DFT results

Formula; Case; Method; Remark; Result
gas-phase reaction cyclo[CH(CH3)CH2CH2CH2CH2CH2] → cyclo[CH(CH3)CH2CH2CHCHCH2] + H2; -; rev-vdW-DF2//PBE0-D3(BJ); not checked against measurements; enthalpy of reaction at 298 K 108.0 kJ mol⁻¹
amorphous phase of In-Ga-Zn-O with 3:1:2 cation stoichiometry; "O atom (bonded to 2 In and 1 Ga; to 2 In, 1 Ga and 1 Zn without the defect; 2.55 Å from the defect) at an O vacancy holding two H (charge 0; as two H on metals; the missing O was bonded to 2 In, 1 Ga and 1 Zn; nearest metals In at 2.1 Å, In at 2.1 Å, Ga at 2.3 Å, Zn at 2.8 Å and Ga at 3.3 Å)"; r2SCAN meta-GGA; "not checked against measurements; a learned potential made the glass; includes a lasting rearrangement of the glass; with the core hole its sign may differ"; "O 1s binding energy shift in the initial-state approximation, relative to the O mean in the pristine film 0.23 eV; O 1s binding energy shift in the initial-state approximation, relative to the same atom without the defect -0.11 eV"
Σ41 (540)[001] symmetric tilt grain boundary in CsCl-type RuAl; -; PBEsol + Landauer transport; "the same calculation in r2SCAN missed its lab check on pure metals' clean boundaries; a lower structure may exist; may depend on the cell's size; its magnetic state is unsure"; "spin-up channel area-specific resistance 1.08 fΩ m²; RA of the spin-down channel alone 1.08 fΩ m²"
InGaZnO4 (amorphous); "In atom (bonded to 5 O; 2.69 Å from the defect) at interstitial H (charge +1; as a hydroxyl; nearest metals In at 2.5 Å, In at 2.7 Å, In at 2.7 Å, Ga at 2.7 Å and Ga at 2.8 Å)"; r2SCAN meta-GGA; "not checked against measurements; a learned potential made the glass; without the cell's charged background, about 0.2 eV higher per unit of positive charge; with the core hole its sign may differ"; "In 1s binding energy shift in the initial-state approximation, relative to the In mean in the pristine film -0.08 eV; In 1s binding energy shift in the initial-state approximation, relative to the same atom without the defect 0.13 eV"